Computed values

H interstitial near the Si(111) interface with Si<sub>3</sub>N<sub>4</sub>, 0.1 Å into the amorphous Si3N4 from interface 2, bonded to 1 N at charge +1, bonded to 1 Si at charge -1 by HISS (remark: one site in one model; the same calculation in HSE06 missed its lab check) -> effective correlation energy U (charge 0) 0.32 eV
monoclinic ZrO<sub>2</sub> [P2<sub>1</sub>/c], Ta-La pair (Ta<sub>Zr</sub>–La<sub>Zr</sub>), charge +1, spin 1/2, about C1 symmetry, nucleus: O with 1 O at 2.09 Å, 1 Ta at 2.12 Å and 3 Zr at 2.22 to 2.71 Å, with the most spin by r²SCAN on HSE06 geometries (remark: a lower, rearranged state exists) -> quadrupole coupling eQVzz/h of ¹⁷O -7.54 MHz, net spin on the atom (in its Voronoi cell) 0.525 electrons
N<sub>2</sub> adsorption on the pristine TiN(111) slab with Ti termination, coverage 1.08 per nm², intact by vdW-DF2 (remark: the program warned about an electronic state) -> shortest bond from adsorbate N to surface Ti 2.05 Å
clean W(110) + 3.5 H/nm², recoil ejection of WH from the surface, kick along the outward normal to the group WH as a whole with ligands that it shared with its neighbours, which has 10 W-W and 2 H-W bonds to the surface and whose W lies 1.06 Å below the highest atom, 0.85 nm² cell at 0 K by r²SCAN molecular dynamics (remark: not checked against measurements) -> outward kinetic energy left to the W once it has escaped (estimated after a recoil of 10.88 eV) 0.11 eV, outward kinetic energy left to the W once it has escaped (estimated after a recoil of 15.88 eV) 5.26 eV
bixbyite (Ia-3) In<sub>2</sub>O<sub>3</sub> with a hydroxylated (111) face carrying bridging OH at an areal density of 3.4 nm⁻², Cl atom (bonded to In of the surface) of reacted HfCl4 (split into Cl3Hf (on In and O) and Cl (on In)), coverage 0.56 per nm² by HSE06 ΔSCF on r²SCAN+rVV10 geometries (remark: its lab check passed, but had no case like this; other products may be lower) -> core-level Cl 2p3/2 binding energy (from the vacuum level of the adsorbate-free surface, calibrated to one measured line) 202.01 eV
amorphous In-Zn-O with In:Zn = 5:1, O atom (neighbours Zn at 1.95 Å (which has 4 O), In at 2.06 Å (5 O), In at 2.13 Å (6 O)), defect-free, quenched sample 2, 1 eV broadening, energy scale calibrated to ZnO's measured peak by r²SCAN with a full core hole (remark: such values missed their lab check; a learned potential made the glass) -> onset of the O K-edge absorption (where the cross-section reaches 0.25 Mb) 531.09 eV, centroid of the O K-edge absorption (over 528 to 548 eV) 538.53 eV, peak energy of the O K-edge absorption (1st of 4 peaks) 532.4 eV, peak energy of the O K-edge absorption (2nd of 4 peaks) 534.8 eV, peak energy of the O K-edge absorption (3rd of 4 peaks) 538.1 eV, peak energy of the O K-edge absorption (4th of 4 peaks) 546.6 eV
gas-phase dissociative ionization e⁻ + MnCp(CO)(OH2) → Mn(CO)(OH2)⁺ + Cp + 2 e⁻ by PBE0-D3(BJ)//ωB97X-D3(BJ) (remark: not checked against measurements; a ground state's spin is unsure) -> thermochemical threshold energy at 0 K 8.88 eV
amorphous Ga-Zn oxide (Ga:Zn = 1:2), O atom (bonded to 2 Ga and 1 Zn; 2.80 Å from the defect) at interstitial H (charge -1; as H on metal; nearest metals Zn at 1.7 Å, Zn at 1.8 Å, Zn at 1.9 Å, Zn at 2.6 Å and Zn at 3.3 Å) by LAK on r²SCAN geometries (remark: such values missed their lab check; a learned potential made the glass; usually not the lowest form at this charge) -> quadrupole coupling C_Q of ¹⁷O 4.53 MHz
beta-Si<sub>3</sub>N<sub>4</sub>, Si-B pair (Si<sub>N</sub>–B<sub>Si</sub>), on the N site with 3 Si neighbours at a mean 1.74 Å, net spin 1 μB at charge -1 and 0 μB at charge -2, in a metastable form at charge -1 by HISS (remark: one charge is never the lowest (negative U); the same atoms are lower as another defect; this method missed its lab check) -> transition level above valence band (-1/-2) 4.24 eV, transition level below conduction band (-1/-2) 2.39 eV
AuAl2 [Fm-3m], free-standing 0.21 nm thick (110) film, 1 atomic layer by RPBE on rescaled r²SCAN geometries (remark: not checked against measurements) -> excess energy over the bulk crystal (0 K) 0.945 eV/atom, excess energy per nominal surface area (0 K) 0.86 J/m²
ZrO<sub>2</sub>:Sc,Mo (12.5 and 6.25 cat%, respectively) in the monoclinic P21/c phase, stress-free, one quasi-random Zr26Sc4Mo2O64 cell by r2SCAN meta-GGA (remark: not checked against measurements) -> shortest edge of the pseudocubic cell 5.129 Å, middle edge of the pseudocubic cell 5.204 Å, longest edge of the pseudocubic cell 5.309 Å
WC [P-6m2], WC-type structure, in uniaxial strain normal to (10-10), lateral lattice held by r2SCAN meta-GGA -> volume change (at 1.2% tensile strain) 1.2 %, volume change (at 3% tensile strain) 3.0 %, volume change (at 6% tensile strain) 6.0 %, volume change (at 9% tensile strain) 9.0 %, volume change (at 12% tensile strain) 12.0 %, volume change (at 15% tensile strain) 15.0 %
(0001)-oriented α-quartz SiO<sub>2</sub> with 2 Cl in place of each of 2.8 O atoms per nm² of its originally bare, siloxane-bridged surface, removal of one surface atom as SiCl4(g), 1.44 nm² cell by HSE06//r²SCAN+rVV10 (remark: not checked against measurements; a rebuilt layer, which a real surface needn't reach; an upper bound) -> removal energy (at the easiest site found, with any ligands taken from the surface) 8.38 eV
interstitial boron just below the Ni/Si-terminated (010) surface of NiSi, axes b < a < c, 1.7 B atoms/nm², most stable site 2.15 to 4.3 Å deep by RPBE on rescaled rev-vdW-DF2 geometries (remark: the same calculation in rev-vdW-DF2 missed its lab check on pure metals) -> absorption energy (B taken from gaseous BH3 minus 3/2 H2, negative if exothermic) 0.89 eV, energy relative to B on the surface 1.13 eV
4H-SiC, vacancy-Si pair (V<sub>C</sub>–Si<sub>C</sub>), 4H polytype, charge +1, C1 symmetry, atom: the defect's Si, with 4 Si as neighbours by r2SCAN meta-GGA -> on-site force constant (stiffest axis, with all other atoms held) 27.4 eV/Å², on-site force constant (middle axis, with all other atoms held) 25.8 eV/Å², on-site force constant (softest axis, with all other atoms held) 21.6 eV/Å²
O<sub>2</sub> adsorbed on Al/Cu-terminated η2-CuAl (001) (b < c < a axis convention) by rev-vdW-DF2 (remark: some starts fell apart, so it may be short-lived) -> shortest bond from adsorbate O to surface Al 1.80 Å, O-O bond length within the adsorbate 1.48 Å
a Si vacancy with N in place of C beside it near the interface of SiO2 on the polar faces of 4H-SiC, 3.2 Å into the 4H-SiC from interface 1, the Si face, (0001), of 4H-SiC against SiO2 by HSE06 hybrid DFT (remark: one site in one model) -> net spin moment (charge state -2) 1 μB, largest Hirshfeld spin of one atom, on C (charge state -2) 0.54 μB
interstitial H in amorphous Sn-Zn oxide (Sn:Zn = 1:1), 155-atom sample no. 3 by HISS + transition-state theory with r²SCAN prefactors (remark: a learned potential made the glass; the activation energy is too high, to judge by measurements on In-Ga-Zn oxides) -> activation energy of the defect's diffusivity (charge +1, 100 to 400 °C) 1.14 eV, log10 of the diffusivity's Arrhenius prefactor in cm²/s (charge +1, 100 to 400 °C) -1.6
protonolysis reaction Al(CH<sub>3</sub>)<sub>2</sub>Cl + (CH<sub>3</sub>)<sub>3</sub>CNH<sub>2</sub> → Al((CH<sub>3</sub>)<sub>3</sub>CNH)(CH<sub>3</sub>)<sub>2</sub> + HCl in the gas phase by collision-limit rate theory on PW6B95-D3(BJ)//ωB97X-D3(BJ) (remark: the same calculation in ωB97M-V missed its lab check on rates; no saddle was found, and the real rate may be far lower) -> log10 of an upper bound on the rate constant in cm³ molecule⁻¹ s⁻¹ (100 °C, high-pressure limit) -22.0, log10 of an upper bound on the rate constant in cm³ molecule⁻¹ s⁻¹ (200 °C, high-pressure limit) -19.7, log10 of an upper bound on the rate constant in cm³ molecule⁻¹ s⁻¹ (300 °C, high-pressure limit) -18.2, log10 of an upper bound on the rate constant in cm³ molecule⁻¹ s⁻¹ (400 °C, high-pressure limit) -17.1
NbB<sub>2</sub> [P6/mmm], migration of the O interstitial by r2SCAN meta-GGA (remark: not checked against measurements; the real crystal is probably full of vacancies, unlike this ideal one) -> migration barrier for diffusion in three dimensions (without zero-point energy) 1.35 eV, migration barrier for diffusion in three dimensions (with zero-point energy) 1.30 eV
clean monoclinic HfO<sub>2</sub>(-111) surface, one impact of a neutral 50 eV Xe atom, incident along the normal, on a line that passes 0.80 Å from O 1.2 Å below the top and 1.59 Å from Hf 1.2 Å below the top, slab at 0 K, depths below the host's highest atom, negative above it by r²SCAN molecular dynamics (remark: one trajectory, not a mean) -> depth of the projectile (at 1.3 fs) -3.34 Å, depth of the projectile (at 8.9 fs) -2.69 Å, depth of the projectile (at 16.5 fs) -2.04 Å, depth of the projectile (at 24.1 fs) -1.39 Å, depth of the projectile (at 31.8 fs) -0.74 Å, depth of the projectile (at 40.4 fs) -0.10 Å
corundum (Al<sub>2</sub>O<sub>3</sub>), Mg-Ge pair (Mg<sub>Al</sub>–Ge<sub>Al</sub>), in its lowest form at each charge by DD-r²SCAN (remark: not checked against measurements) -> relaxation volume (charge 0) 4.9 Å³, slope of the formation energy with tensile biaxial strain in the (001) plane (charge 0) -143 meV/%, slope of the formation energy with tensile strain under uniaxial stress along [100] (charge 0) -51 meV/%
atomic I on Si-terminated tetragonal MoSi<sub>2</sub>(112) with 9.7 CO per nm² preadsorbed, 1.24 nm² cell by rev-vdW-DF2 (remark: the surface itself rearranges; the layer rearranges into a higher form than its reference, and a lower one may exist; an adsorbed state may be short-lived; the layer has a lower arrangement that the search missed; may include a further rebuilding of the surface) -> shortest bond from adsorbate I to surface Si 2.45 Å
Al on Ga's site with added F near the interface of amorphous Al2O3 on amorphous InGaZnO4, 6.3 Å into the amorphous InGaZnO4 from interface 1 by HSE06 hybrid DFT (remark: one site in one model; not checked against measurements) -> binding energy (positive if bound) relative to interstitial F 6.3 Å into the amorphous InGaZnO4 (Fermi level at the VBM of amorphous InGaZnO4) 0.39 eV, binding energy (positive if bound) relative to interstitial F 6.3 Å into the amorphous InGaZnO4 (Fermi level at mid-gap of amorphous InGaZnO4) -0.36 eV
interstitial nitrogen just below the Al/Ni-terminated (110) surface of NiAl, the most weakly bound atom of an adsorbed layer of 10.0 N atoms/nm² (7 per cell), with the others left on the surface, most stable site up to 2.15 Å deep by BEEF-vdW on rescaled rev-vdW-DF2 geometries (remark: the same calculation in rev-vdW-DF2 missed its lab check on pure metals; the layer reconstructs the surface, and other reconstructions may be lower; reference state: metastable, as a structure with a displaced host atom lies over 1 eV lower) -> energy relative to N on the surface 0.92 eV
hafnon (HfSiO<sub>4</sub>), N on the O site, net spin 1 μB at charge +4 and 2 μB at charge +3 by DD-r²SCAN (remark: it has rearranged away from the named sites; the same atoms are lower as another defect; one charge is never the lowest (negative U); the spin is unsure) -> mass-weighted displacement ΔQ between the charge states (+4/+3) 10.22 amu^½ Å, largest displacement of an atom between the charge states (+4/+3) 1.24 Å
SiH<sub>2</sub>Cl(ads) on C54-TiSi<sub>2</sub>(111) (Si-term., 5.9 I/nm² preadsorbed), 1.36 nm² cell by rev-vdW-DF2 (remark: the layer has a lower arrangement that the search missed) -> net Bader charge on the adsorbate 0.00 e, work function change on adsorption 0.09 eV, highest harmonic wavenumber of the adsorbate 2163 cm-1
BN [F-43m], N vacancy, net spin 0 μB at charge +1 and 1 μB at charge 0 by HISS (remark: such barriers missed their lab check, and real ones can be far lower) -> Marcus capture barrier (electron capture at charge +1) 0.06 eV
beta-Ga2O3 [C2/m], As on Ga's site, charge +1, spin 1/2, on the Ga site with 4 O at a mean 1.84 Å, about Cs symmetry, nucleus: As with 4 O at 1.77 to 1.92 Å, part of the defect and with the most spin by DD-PBE0 on HSE06 geometries (remark: this charge is never the stable one) -> quadrupole coupling eQVzz/h of ⁷⁵As -46.3 MHz, net spin on the atom (in its Voronoi cell) 0.323 electrons
HI on Al/Cu-terminated θ-CuAl<sub>2</sub>(101) by detailed balance with unit sticking on optB88-vdW//rev-vdW-DF2 (remark: the same calculation in rev-vdW-DF2 missed its lab check on binding energies; some starts fell apart, so it may be short-lived) -> log10 of the desorption rate constant in s⁻¹ (200 °C) 11.2, log10 of the desorption rate constant in s⁻¹ (300 °C) 11.7, log10 of the desorption rate constant in s⁻¹ (400 °C) 12.0
amorphous In-Ga oxide (In:Ga = 2:1), Ga atom (bonded to 5 O; 3.47 Å from the defect) at an O vacancy holding two H (charge +2; as one H on metal and a hydroxyl; the missing O was bonded to 2 In and 2 Ga; nearest metals Ga at 1.9 Å, In at 2.2 Å, In at 2.3 Å, Ga at 3.3 Å and Ga at 3.5 Å) by LAK on r²SCAN geometries (remark: such values missed their lab check; a learned potential made the glass) -> quadrupole coupling C_Q of ⁷¹Ga 16.5 MHz
near-interface P vacancy in a pseudomorphic In<sub>0.5</sub>Ga<sub>0.5</sub>As/InP(001) heterostructure, 2.3 Å into the InP from interface 1 by HISS (remark: one site in one model; one charge is only metastable; the same calculation in HSE06 missed its lab check) -> transition level above valence band of In0.5Ga0.5As (+3/+1) -0.05 eV, transition level above valence band of In0.5Ga0.5As (+2/+1) -0.24 eV, transition level above valence band of In0.5Ga0.5As (+1/0) 0.89 eV